Computed values

Task: estimate the HISS result for an O dangling bond backed by one Hf near the amorphous HfO₂/monolayer MoS₂ interface (2.0 Å into the a-HfO₂ from interface 1) (remark: one site in one model; a metastable level in HSE06; the same calculation in HSE06 missed its lab check).
Answer: transition level above valence band of monolayer MoS2 (+1/0) 1.04 eV and transition level above valence band of monolayer MoS2 (0/-1) 1.00 eV